Computed values

Calculations on Dy2CuS (Cmcm) with r²SCAN yield a shear modulus of 40 GPa and a tensile modulus of 104 GPa.
With r²SCAN+rVV10, we obtain for La4HgTe3 (Cmmm) a density of 7.01 g/cm3, an E_hull (compound itself excluded from the hull) of 5 meV/atom, an E_coh of 4.65 eV/atom and a density of states at the Fermi level of 0.48 per eV per atom.
With AMSET (on HSE06's bands), we obtain for RuPSe (P21/c) a μ_e in the photodiode of 56.4 cm² V⁻¹ s⁻¹ and a hole mobility in the photodiode of 206.0 cm² V⁻¹ s⁻¹.
With r²SCAN+U, we obtain for Ca2CoSi2O7 (P-421m) (remark: without LO-TO splitting) a highest optical phonon frequency at Γ of 1028 1/cm.
Calculations on AgPtAsS2 (Cmc21) (temperature: 300) with HSE06 yield a c-axis lattice thermal conductivity at 300 K from the Boltzmann transport equation with HSE06 of 2.28 W/m-K.
Calculations on NaMgVO4 (Pnma) with a learned potential, harmonic, on a structure that the potential relaxed and DFT didn't yield a wavenumber of the lowest-lying q = 0 optical phonon computed with an ML potential (negative for an unstable mode) of 71 1/cm, a ML-potential frequency of the top Gamma-point phonon excluding the LO shift of 953 1/cm, a minimum phonon frequency over cell-doubling q-points with a machine-learned interatomic potential (negative values denote imaginary frequencies) of -25 1/cm, an imaginary soft-mode frequency from an ML potential (most negative value, 0 if none) of -25 1/cm and a maximum phonon frequency (machine-learning potential) of 996 1/cm.
Calculations on Ti2ZnGe3 (Amm2) with r²SCAN, harmonic yield a lowest Γ-point optical phonon frequency (r2SCAN, negative if imaginary) of 89 1/cm, a highest Γ-point phonon frequency without LO-TO splitting (r2SCAN) of 310 1/cm, a lowest phonon frequency at cell-doubling wave vectors from r2SCAN (negative values denote imaginary modes) of 59 1/cm, a phonon ω_min (r2SCAN, negative if imaginary, else 0) of 0 1/cm, a maximum phonon frequency (r2SCAN) of 315 1/cm and a r²SCAN mean phonon frequency of 181 1/cm.
With r²SCAN, we obtain for FeSi-type ruthenium monosilicide (P213) an e-ph coupling parameter for 0.1 doped holes per atom using the r²SCAN functional of 0.18, a logarithmic average phonon frequency ω_log at 0.1 holes per atom in r2SCAN of 26.2 meV, a r2SCAN-based critical temperature for superconductivity in anisotropic theory under p-type doping of 0.1 holes per atom of 0.0 K and a r2SCAN superconducting transition temperature at a doping of 0.1 holes per atom of 0.0 K.
Calculations on paramelaconite (Cu4O3) with Boltzmann equation in r²SCAN+U yield a coherence fraction κ_C/κ_L at 300 K (r2SCAN+U, BTE) of 2.40 % and a r2SCAN+U average phonon linewidth-to-frequency ratio at 300 K of 1.0 %.
Calculations on TiW3 (Fm-3m) with the Boltzmann equation for a metal (r²SCAN, scaled by Ziman's formula, with PBEsol's spin-orbit correction) yield an electron-phonon resistivity at 77 K in the Ziman approximation of 1.07 μΩ·cm.
With HSE06, we obtain for YSb3Se6 (P21/m) a computed band-gap energy of 1.02 eV.
Calculations on praseodymium monosilicide (Pnma) with PBEsol yield an ω_ln of 16.0 meV, a London penetration depth λ_L in the clean limit of 72 nm, a coherence length ξ of the defect-free superconductor of 1407 nm and an electron–phonon coupling constant times mean square phonon energy of 167 meV².